DFT results

We ran r²SCAN on Zr2GeTe in #194 and found that its Wulff-shape surface energy Σγ_hkl A_hkl/ΣA_hkl is 1.204 J/m^2, its percentage area of the main crystallographic form in the equilibrium habit is 38 %, its flatness of the Wulff construction is 1, its elongation ratio of the Wulff shape is 1.06, its Wulff shape sphericity Ψ is 0.94 and its 5 nm particle formation energy is -0.796 eV atom⁻¹.

When Ta8Os in #148 is calculated with r²SCAN, the calculated density is 17.30 g/cm³, the energy above the convex hull of competing phases is 12 meV atom⁻¹, the E_coh is 8.13 eV atom⁻¹ and the Fermi-level density of states is 0.96 per eV per atom.

We ran a search for surface states (r²SCAN+rVV10) on In2AlSb3 in I-4m2 (remark: may differ on a face or cut of like energy) and found that its calculated extent of unoccupied surface states into the band gap is 0.00 eV, its calculated band gap narrowing due to occupied surface states is 0.00 eV and its calculated part of the energy gap Eg taken up by surface states is 0.00 eV.

Measurements on GeS2 (amorphous) find an optical gap of 3.07 eV. When GeS2 in #137 is calculated with HSE06+D3, the calculated energy gap is 2.4 eV.